Crystal & Space group & Case & Functional & Wire-grid polarizer extinction ratio at 193 nm [dB] & Transmission of the wire grid at 193 nm [%] \\
\hline
LiSb$_2$Te$_4$ & R$\bar{3}$m & - & Meep, on r2SCAN+rVV10 & 5.1 & 18 \\
TlFeO3 & Pnma & - & Meep, on r2SCAN+U with the gap of HSE06 & 19.8 & 27 \\
A-site-ordered perovskite LaCu$_3$Ru$_4$O$_{12}$ & - & - & Meep, on r2SCAN & 31.5 & 30 \\
Cr$_5$B$_3$ & I4/mcm & - & Meep, on r2SCAN & 19.0 & 30 \\
Ca$_7$Ge$_3$P$_2$ & Cmmm & - & Meep, on r2SCAN & 7.8 & 21 \\
As$_4$Te$_3$ & R$\bar{3}$m & - & Meep, on r2SCAN+rVV10 & 9.3 & 22 \\
MnFe$_3$Al$_4$ & P4/mmm & - & Meep, on r2SCAN & 20.4 & 33 \\
Ba$_8$Bi$_4$H$_2$O & I4/mmm & - & Meep, on r2SCAN with the gap of HSE06 & 12.1 & 24 \\
perovskite SrVO$_3$ & - & - & Meep, on r2SCAN & 16.1 & 36 \\
MnRuAs & P$\bar{6}$2m & gap: HSE06, wavelength: 193, period: 100, width: 30, height: 150 & Meep, on r2SCAN & 24.1 & 28 \\
La$_4$SnBi$_2$ & I$\bar{4}$2d & gap: HSE06, wavelength: 193, period: 100, width: 30, height: 150 & Meep, on PBEsol & 11.8 & 29 \\
Ti$_6$N & P$\bar{3}$1m & - & Meep, on r2SCAN & 15.0 & 28 \\